Simulation summary

We ran DFT (r2SCAN) on La8Ir4Au in No. 166 and found that its resistivity times mean free path along worst axis is 31.7 ×10⁻¹⁶ Ω m².
We ran DFT (r2SCAN) on SrPt3In3 in No. 59 and found that its computed band gap with spin-orbit coupling is 0.00 eV.
We ran DFT (r2SCAN) on LiNpCu2P2 in No. 164 and found that its electrons per atom (filled shells, Np 6d) is 2.5, its electrons per atom (filled shells, Np 5f) is 4.2, its band centre from the Fermi level (filled shells, Np 5f) is -1.11 eV, its electrons per atom (filled shells, Cu 3d) is 9.7, its band centre from the Fermi level (filled shells, Cu 3d) is -3.86 eV and its electrons per atom (filled shells, P 3p) is 4.1.
We ran r2SCAN+rVV10 on C16H12B2Mn2O6 in P21/c and found that its volume is 10.6 Å³/atom.
We ran DFT (r2SCAN) on HfFeRuSi in No. 216 and found that its electrons per atom (filled shells, Hf 5d) is 3.1, its band centre from the valence band top (filled shells, Hf 5d) is -3.29 eV, its electrons per atom (filled shells, Fe 3d) is 7.0, its band centre from the valence band top (filled shells, Fe 3d) is -1.65 eV, its electrons per atom (filled shells, Ru 4d) is 7.5 and its band centre from the valence band top (filled shells, Ru 4d) is -3.05 eV.
We ran DFT (r2SCAN) on Ta4BAs in P4/mcc and found that its reflectance (450 nm) is 52 %, its reflectance (550 nm) is 54 %, its reflectance (633 nm) is 55 % and its reflectance (650 nm) is 55 %.
We ran DFT (r2SCAN) on VMnRuGa in No. 99 and found that its resistivity times mean free path along worst axis is 88.3 ×10⁻¹⁶ Ω m² and its spin polarisation of current is 50 %.
When Y12Cu6Sn in No. 204 is calculated with DFT (r2SCAN), the field gradient Vzz (Y) is -4.36 ×10²¹ V/m², the field gradient's asymmetry (Y) is 0.15, the field gradient Vzz (Cu) is 6.42 ×10²¹ V/m², the field gradient's asymmetry (Cu) is 0.83, the quadrupole coupling size (Cu) is 34.2 MHz and the highest NQR line (Cu) is 18.9 MHz.
When Ti3Sb2(PO4)6 in No. 146 is calculated with hybrid DFT (HSE06), the computed band gap is 3.86 eV.
We ran DFT (r2SCAN) on Ni3Cu2Al2 in No. 12 and found that its elastic constant (C46) is 6.1 GPa.
We ran DFT (r2SCAN) on Ra3Tc2O8 in R-3m and found that its mean Bader charge (Ra) is 1.67 e, its mean Bader charge (Tc) is 2.10 e and its mean Bader charge (O) is -1.15 e.
We ran DFT (r2SCAN) on TlCuInF6 in Imma and found that its energy of formation is -2.28 eV/atom.